Calculated properties

1. rock-salt ZnS (space group Fm-3m): DFT-HSE06 theoretical energy gap 0.74 eV; vs experimental value: ZnS (phase not stated): band gap 3.66 eV (300 K)
2. ZnSiP2 (space group Pna21), -0.75% uniaxial strain along [100]: r²SCANh theoretical energy gap 2.20 eV; vs experimental value: unstrained ZnSiP2 (chalcopyrite, I-42d): band gap 2.1 eV
3. Ca2FeO3Br (space group P4/nmm): HSE06+D3(BJ) (remark: not the ground state; doubtful) theoretical energy gap 1.27 eV
4. Sn3Ge2Si7 (space group P3m1), -2% biaxial strain in the (11-20) plane: HISS+SOC theoretical energy gap 0.59 eV
5. GeBi2Se2Te2 (space group R-3m): HSE12s theoretical energy gap 0.00 eV
6. Ag2TiS3 (space group Cmc21): SCAN theoretical energy gap 0.80 eV
7. GaInPAs (space group I-4m2): PBEsol0 theoretical energy gap 1.56 eV
8. CsK2I3 (space group P-3m1): DFT-r2SCAN theoretical energy gap 4.45 eV
9. Ba4AsI5 (space group Immm): DFT-HSE06 theoretical energy gap 2.12 eV
10. Y2Pt4PbGa (space group P-3m1): DFT-HSE06 theoretical energy gap 0.00 eV
11. Be2SnSiP4 (space group I-4): DFT-HSE06 theoretical energy gap 1.66 eV
12. InAl2P2Sb (space group Cm): DD-r²SCANH theoretical energy gap 1.85 eV
13. Ti2Se3Te (space group P-6m2), +2.4% uniaxial strain along [0001]: HSEsol theoretical energy gap 0.00 eV
14. Ba4AgAuO6 (space group Cmcm), at 20 GPa: B3LYP theoretical energy gap 3.07 eV
15. CaAg2Sn2 (space group I4/mmm): r²SCAN-L theoretical energy gap 0.00 eV
16. Ba4Zr3Se10 (space group I4/mmm): DFT-HSE06 theoretical energy gap 0.67 eV
17. C6Cl2N2S4 (space group P21/c), +2.4% biaxial strain in the (001) plane: HSE06+D3 theoretical energy gap 1.56 eV
18. C26H16Te2 (space group P21/c): rVV10 theoretical energy gap 1.84 eV
19. Mg2CdZnTe4 (space group C2): GLLB-SC theoretical energy gap 2.72 eV
20. NaLa2TaO6 (space group P21/c): revM06 theoretical energy gap 7.78 eV
21. Ga2ScAl3N4P2 (space group Cm), -1% biaxial strain in the (001) plane: DFT-HSE06 theoretical energy gap 0.78 eV
22. PbSiGe2 (space group Amm2), -1.6% uniaxial strain along [100]: OFR2 theoretical energy gap 0.00 eV
23. SrCd4Ge3 (space group P4/mmm): DFT (LDA) theoretical energy gap 0.00 eV
24. NaCl-type MoN: MS1 theoretical energy gap 0.00 eV; vs experimental value: band gap 0 eV (B1, a metal, no gap)
25. LuAuSSe (space group C2/m): DFT-HSE06 theoretical energy gap 1.89 eV
26. Bi2Se3 (space group P31c): revM06 theoretical energy gap 2.53 eV; vs experimental value: Bi2Se3 (tetradymite, R-3m): band gap 0.27 eV (298 K)
27. MgGa6Al (space group P4/mmm), at 10 GPa: HSEsol theoretical energy gap 0.00 eV
28. C10H4N2S2 (space group P-1): r²SCAN+D3(BJ) theoretical energy gap 1.85 eV
29. In2AsP (space group P4/mmm): DFT-HSE06 theoretical energy gap 0.00 eV
30. CuHg2AlTe4 (space group Pmn21), -1% uniaxial strain along [100]: evGW@r²SCAN theoretical energy gap 0.62 eV
31. Ga2PSb (space group P3m1), P3m1 order with 50% unlike pairs: DFT-r2SCAN theoretical energy gap 0.00 eV
32. HfFeAs (space group P-62m): DFT-PBEsol (remark: not the ground state) theoretical energy gap 0.00 eV